Computed values

MnGa2Al6 (P-6) by PET-OMat-S (machine-learned potential) => energy relative to the P-62m order with 0% unlike pairs 69.13 meV/atom
Sc6ZnS2 (No. 190) by WC (remark: doubtful: it includes the strain energy of another functional's geometry) => energy relative to the P-62m order with 0% unlike pairs -44.91 meV/atom